Computed values

| formula | symmetry | case | theory | remark | result |
|---|---|---|---|---|---|
| reaction Si2Cl6* → SiCl2SiCl3* + Cl* on Si-terminated tetragonal MoSi2(112) precovered with 1.8 C6H6 per nm² | - | 1.65 nm² cell | harmonic transition-state theory on RPBE//rev-vdW-DF2 | may be too fast, as any rise to the separated fragments isn't counted; the reactant is unbound in this method, so this means little | log10 k_fwd (s⁻¹) at 200 °C 3.9; log10 k_fwd (s⁻¹) at 300 °C 5.4; log10 k_fwd (s⁻¹) at 400 °C 6.4 |
| boron at the coincidence-lattice interface of copper (111) with the titanium-terminated (111) face of TiN | - | substituting on the most open Cu site, one solute atom per 0.66 nm², matched at 4:3 surface cells, rotated by 30°, TiN strained by -2.4% and -2.4% | DFT (r2SCAN) | not checked against measurements; an idealized interface, with no sites tried inside the TiN | impurity segregation energy, bulk Cu interstitial site as zero (negative = exothermic segregation) -0.76 eV |
| an O vacancy with added H near the interface of Al2O3 on In-terminated InAs(001) | - | 0.4 Å into the amorphous Al2O3 from interface 1, the upper cation-terminated (001) face of InAs against Al2O3 | HISS | one site in one model; includes a wider rearrangement of the stack; not checked against measurements | binding energy with respect to atomic H (positive = exothermic binding), q = +1 → +1 2.80 eV |
| amorphous InGaZnO_x (In/Ga/Zn molar ratio 1/1/2) | - | O atom (bonded to 1 Ga and 3 Zn; 2.60 Å from the defect) at an O vacancy holding one H (charge -1; as H on metal; the missing O was bonded to 2 Ga and 1 Zn; nearest metals Ga at 1.5 Å, Ga at 1.7 Å, Zn at 2.1 Å, Zn at 3.2 Å and Zn at 3.4 Å) | HSE06 on r²SCAN geometries | such values missed their lab check; a learned potential made the glass; metals trap two of the electrons, and in HSE06 such forms are almost never as stable as charge +1 | ¹⁷O C_Q 3.15 MHz |
| SiH2I adsorbed on Si-terminated TaSi2(10-12) precovered with 7.9 Br per nm² | - | 1.53 nm² cell | rev-vdW-DF2 | the surface itself rearranges; the layer rearranges into a higher form than its reference, and a lower one may exist; an adsorbed state may be short-lived; the layer has a lower arrangement that the search missed; may include a further rebuilding of the surface | Bader charge on the adsorbate (net) 0.06 e; ΔWF on adsorption -0.06 eV; largest harmonic frequency of the adsorbed species 2197 cm⁻¹ |
| Ni3Si | Pm-3m | Os migration by the vacancy mechanism, on Ni's site, paired with a vacancy of Ni | RPBE on r²SCAN geometries | the same calculation in r2SCAN missed its lab check | activation energy of diffusion at a fixed vacancy concentration 1.09 eV |
| SiH2Cl2* → SiH2Cl* + Cl* on Si-terminated PtSi(011) (b < a < c) with 5.1 F nm⁻² preadsorbed | - | 1.58 nm² cell | r²SCAN+rVV10//rev-vdW-DF2 | the same calculation in rev-vdW-DF2 missed its lab check on clean surfaces' barriers; it binds differently on the clean surface | ΔΔE_TS (covered − clean, each vs. gas phase) 1.37 eV |
| uncovered (111) face of copper | - | band of the C-C stretch of CH bonded to two C and Cu (mixed with the bend of CH bonded to two C and Cu; C-C stretch of CH bonded to two C; the higher in wavenumber of 2 such; one mode per cell) at the reacting site after the step RuCp2 → Ru(C5H5)* + C5H5*, 0.9 nm² cell | DFT (PBEsol) | not checked against measurements; the product may have lower forms | infrared band strength per cell for out-of-plane polarisation 0.0 km/mol |
| HfZrO4 | Pc | C on O's site next to Si on Hf's site, polar orthorhombic phase, Hf and Zr in alternate (001) planes, charge +1, spin 1/2, on the O site with 2 Hf and 1 Zr at a mean 2.11 Å, about C1 symmetry, nucleus: Zr with 7 O at 2.02 to 2.87 Å and 1 C at 2.45 Å, 2.45 Å from the atom with the most spin | DD-PBE0 on HSE06 geometries | the isotropic part lacks core polarization | axial hyperfine parameter b of ⁹¹Zr (defined by A∥ = a + 2b) 0.74 MHz |
| a-GaZnO (Ga:Zn = 2:1) | - | O atom (bonded to 2 Ga and 1 Zn; 2.80 Å from the defect) at an O vacancy (charge +2; the missing O was bonded to 2 Ga and 1 Zn; nearest metals Ga at 1.8 Å, Zn at 2.3 Å, Ga at 2.4 Å, Ga at 3.1 Å and Ga at 3.1 Å) | HSE06 on r²SCAN geometries | such values missed their lab check; a learned potential made the glass | ¹⁷O C_Q 6.36 MHz |
| Ca-doped zincblende GaN (18.8% cation substitution) with charge-compensating vacancies on 6.25% of the N sites | - | stress-free, one quasi-random Ga39Ca9N45 cell | DFT (r2SCAN) | not checked against measurements | total energy relative to the wurtzite structure 80.9 meV per formula unit |
| bare RuO2(110) slab | - | recoil ejection of O from the surface, kick along the outward normal to the O atom, which has 2 O-Ru bonds to the surface and is outermost, 1.18 nm² cell at 0 K, one trajectory after a recoil of 6.021 eV | r²SCAN molecular dynamics | - | force on oxygen directed back towards the surface at 6.6 fs 4.35 eV/Å; force on oxygen directed back towards the surface at 14.87 fs 3.02 eV/Å; force on oxygen directed back towards the surface at 26.24 fs 1.93 eV/Å; force on oxygen directed back towards the surface at 39.36 fs 0.86 eV/Å; force on oxygen directed back towards the surface at 60.36 fs 0.25 eV/Å |
| amorphous InGaZnO_x (In/Ga/Zn molar ratio 1/2/1) | - | In atom (neighbours O at 2.16, 2.20, 2.21, 2.24, 2.32 and 2.34 Å; nearest metal Ga at 3.06 Å; 2.68 Å from the defect) at an O vacancy with one H 3.7 Å away (charge 0; as H on metal; the missing O was bonded to 1 In and 2 Ga; the metals nearest to the vacant site are In at 1.7 Å, Ga at 1.8 Å, In at 2.7 Å, Ga at 2.8 Å and Ga at 3.2 Å) | LAK on r²SCAN geometries | a learned potential made the glass; it may ionize in a larger cell; this form is never the stable one in HSE06 | N_s↑ − N_s↓ in the atom's PAW sphere 0.004 electrons; p component of the local spin magnetization in the PAW sphere -0.001 electrons; d component of the site-projected spin magnetisation (PAW sphere) 0.000 electrons |
| amorphous InGaZnO_x (In/Ga/Zn molar ratio 1/4/1) | - | O atom (bonded to 2 In and 2 Ga; 2.86 Å from the defect) at an O vacancy (charge +2; the missing O was bonded to 1 In, 1 Ga and 1 Zn; nearest metals Ga at 2.4 Å, Zn at 2.6 Å, In at 2.6 Å, Ga at 2.8 Å and Ga at 2.9 Å) | DFT (r2SCAN) | not checked against measurements; a learned potential made the glass; without the cell's charged background, about 0.2 eV higher per unit of positive charge; with the core hole its sign may differ | O 1s binding energy shift in the initial-state approximation, relative to the O mean in the pristine film 0.47 eV; change in the atom's initial-state O 1s binding energy on introducing the defect 0.32 eV |
| uncovered (111) face of iridium | - | surface Ir atom (bonded to 9 Ir, and to W of the adsorbate; 0.1 Å above the adsorbate-free surface's top heavy atom) beside intact adsorbed W(NtBu)2(NMe2)2, coverage 0.63 per nm² | RPBE ΔSCF on r²SCAN+rVV10 geometries | its lab check passed, but had no case like this | binding energy of the Ir 4f7/2 photoemission line (zero at the Fermi level, calibrated using one measured line) 60.37 eV; Ir 4f7/2 binding energy shift relative to the substrate peak -0.44 eV |
| NaCl-type GaN with 16.7% Zn and 16.7% Ge substitution on the cation sublattice | - | stress-free, one quasi-random Ga32Zn8Ge8N48 cell | DFT (PBEsol) | the same calculation in r2SCAN+rVV10 missed its lab check | total energy relative to the wurtzite structure 767.1 meV per formula unit |
| SnSSe (S-Sn-Se from the bottom) on ZrS2 bilayer sliding from AbC AcB to AbC BaC stacking | - | sites lettered from the bottom, anions in capitals, strained to a common lattice | rev-vdW-DF2 | not checked against measurements; sensitive to the choice of valence shells | interlayer binding energy per area in AbC AcB stacking 17.75 meV/Å^2; interlayer sliding energy barrier E_b from AbC AcB stacking order 20.16 meV per unit cell; area-normalised sliding barrier from the AbC AcB stacking 1.695 meV/Å^2; interlayer sliding energy barrier E_b from AbC BaC stacking order 9.37 meV per unit cell; τ_max for interlayer sliding out of AbC AcB stacking 367 MPa |
| cubic indium oxide | - | Ni interstitial (Ni_i), charge +2, 2 unpaired electrons, no free-carrier scattering, 1e20 defects/cm³ | r²SCAN + T-matrix and Boltzmann transport | this method missed its lab check on dopants that give free carriers; the defect's scattering is probably a little low; leaves out scattering by the defect's spin or reorientation | phonon thermal conductivity at 300 K with mean free paths limited to 20 nm by boundary scattering 3.31 W m-1 K-1; phonon thermal conductivity at 300 K with mean free paths limited to 100 nm by boundary scattering 5.35 W m-1 K-1; phonon thermal conductivity at 300 K with mean free paths limited to 1000 nm by boundary scattering 9.02 W m-1 K-1 |
| (101) surface of α-cristobalite SiO2 with a single-silanol density of 4.9 per nm² | - | one impact of a neutral 50 eV Ar atom, incident along the normal, on a line that passes 0.60 Å from H 0.1 Å above the top and 1.31 Å from O 0.3 Å below the top, slab at 0 K, depths below the host's highest atom, negative above it | r²SCAN molecular dynamics | one trajectory, not a mean | r(projectile–nearest atom) at t = 0.8 fs 2.98 Å; r(projectile–nearest atom) at t = 5 fs 2.34 Å; r(projectile–nearest atom) at t = 9.2 fs 1.74 Å; r(projectile–nearest atom) at t = 13.4 fs 1.37 Å; r(projectile–nearest atom) at t = 18.4 fs 1.76 Å; r(projectile–nearest atom) at t = 23.6 fs 2.08 Å |
| clean m-ZrO2(-111) | - | etch step *ZrBr + HBr(g) → *ZrBr-Br + H (on 1 O), where Br is shared with Zr (HBr splitting its H-Br bond; once the site has reacted with 1 HBr), 1.33 nm² cell | r²SCAN+rVV10 | the saddle covers only a later part of the step | zero-point correction to the activation barrier (from an intermediate) 0.00 eV; change in zero-point energy from the separated reactants to the transition state 0.02 eV |
| pristine TiN(100) after an uptake of 8.4 O atoms nm⁻² | - | recoil ejection of TiO from the surface, kick along the outward normal to the group TiO as a whole with ligands that it shared with its neighbours, which has 5 Ti-N and 1 O-Ti bonds to the surface and whose Ti lies 1.80 Å below the highest atom, 0.71 nm² cell at 0 K, one trajectory after a recoil of 13.85 eV | r²SCAN molecular dynamics | - | normal kinetic energy of TiO at 8.37 fs 12.25 eV; normal kinetic energy of TiO at 17.6 fs 9.11 eV; normal kinetic energy of TiO at 28.06 fs 6.53 eV; normal kinetic energy of TiO at 39.82 fs 5.00 eV; normal kinetic energy of TiO at 52.42 fs 4.06 eV; normal kinetic energy of TiO at 67.57 fs 3.46 eV |
| antimony-doped 2H-MoTe2 (P63/mmc) at a doping level of 2.6×10²⁰ atoms/cm³ (1% Te-site substitution) | - | bulk layered crystal, periodic array of neutral dopants, at the undoped r2SCAN+rVV10 lattice, no spin-orbit coupling | LAK on r²SCAN+rVV10 geometries | not checked against measurements | total magnetic moment per dopant 0.12 μB; Sb magnetic moment 0.01 μB; local magnetic moment on the neighbors of Sb 0.06 μB |
| HfO2 | Pca21 | Sc on Hf's site next to Ti on Hf's site, charge 0, spin 1/2, about C1 symmetry | DD-PBE0 on HSE06 geometries | a lower, rearranged state exists; the electron may be partly the host's own | sum of Hf atomic spin populations -0.01 electrons; sum of O atomic spin populations 1.05 electrons; sum of Sc atomic spin populations -0.01 electrons; sum of Ti atomic spin populations -0.03 electrons |
| the reaction C2H2* → 2 CH* on Si-terminated Mo3Si(110) precovered with 11.8 N per nm² | - | 1.35 nm² cell | optB88-vdW//rev-vdW-DF2 | not checked against measurements; the surface itself rearranges; the layer rearranges into a higher form than its reference, and a lower one may exist; the layer has a lower arrangement that the search missed; may include a further rebuilding of the surface | ΔE_r (each adsorbed species calculated separately) -0.46 eV |